Simulation summary

Within PBEsol ΔSCF on r2SCAN+rVV10 geometries, a surface Ru atom (bonded to 9 Ru, and to O of the adsorbate; 1.2 Å below the adsorbate-free surface's top heavy atom) beside intact adsorbed tBuOH on Ru(0001), with a quarter layer of O in hcp hollows (2×2) (coverage 0.99 per nm²) (remark: its lab check passed, but had no case like this) is found to have a Ru 3d5/2 core-level binding energy (CLBE, Fermi-level reference, aligned to one measured peak) of 279.74 eV and a binding energy offset of the ruthenium 3d5/2 photoemission peak from the substrate's own peak of -0.26 eV.
Within PBEsol ΔSCF on r2SCAN+rVV10 geometries, a surface Ru atom (bonded to 6 Al and 4 Ru, and to S of the adsorbate; 0.1 Å above the adsorbate-free surface's top heavy atom) beside reacted BuSH (split into C4H9S (on Ru) and H (on Ru)) on clean (110)-oriented RuAl surface (at a coverage of 1.00/nm²) (remark: its lab check passed, but had no case like this; its calibration, in a metal, may not carry over; other products may be lower) is found to have a Ru 3d5/2 core-level binding energy (CLBE, Fermi-level reference, aligned to one measured peak) of 278.98 eV.